With r²SCAN, we obtain for CuInAl₄S₈ (R3m) (300 K) an intragrain lattice thermal conductivity along a for a grain size of 100 nm of 2.5 W/(m K), a κL ∥ b (within one 100 nm grain) of 2.5 W/(m K) and a c-axis κph within one 100 nm crystallite of 2.9 W/(m K).
With r²SCAN, we obtain for GeO₂ (Pna2₁) (300 K) an intragrain lattice thermal conductivity along a for a grain size of 100 nm of 4.5 W/(m K), a κL ∥ b (within one 100 nm grain) of 5.4 W/(m K) and a c-axis κph within one 100 nm crystallite of 4.8 W/(m K).
With r2SCAN+U, we obtain for CrMoF6 (R-3) (at 600 K) an intragrain lattice thermal conductivity along a for a grain size of 100 nm of 3.8 W/(m K), a κL ∥ b (within one 100 nm grain) of 3.8 W/(m K) and a c-axis κph within one 100 nm crystallite of 5.4 W/(m K).
Calculations on LiBeN (P2₁/c) (600 K) with r²SCAN yield an intragrain lattice thermal conductivity along a for a grain size of 100 nm of 6.3 W/(m K), a κL ∥ b (within one 100 nm grain) of 6.3 W/(m K) and a c-axis κph within one 100 nm crystallite of 11 W/(m K).
Calculations on CoGa(BO₃)₂ (R3̄) (600 K) with r2SCAN+U yield an intragrain lattice thermal conductivity along a for a grain size of 100 nm of 9.4 W/(m K), a κL ∥ b (within one 100 nm grain) of 9.4 W/(m K) and a c-axis κph within one 100 nm crystallite of 7.7 W/(m K).
With r2SCAN+rVV10, we obtain for BaSr₂S₃ (Immm) (600 K) an intragrain lattice thermal conductivity along a for a grain size of 100 nm of 2.2 W/(m K), a κL ∥ b (within one 100 nm grain) of 2.0 W/(m K) and a c-axis κph within one 100 nm crystallite of 1.8 W/(m K).
Calculations on ScGaTeO₆ (P3̄1c) (300 K) with r²SCAN yield an intragrain lattice thermal conductivity along a for a grain size of 100 nm of 7.2 W/(m K), a κL ∥ b (within one 100 nm grain) of 7.2 W/(m K) and a c-axis κph within one 100 nm crystallite of 5.7 W/(m K).
With r2SCAN+rVV10, we obtain for AgSn₂As₃ (Cc) (300 K) (remark: metallic, and in good metals electrons carry most of the heat; the lattice part leaves out scattering by electrons, so may be too high) an intragrain lattice thermal conductivity along a for a grain size of 100 nm of 1.7 W/(m K), a κL ∥ b (within one 100 nm grain) of 1.6 W/(m K) and a c-axis κph within one 100 nm crystallite of 1.9 W/(m K).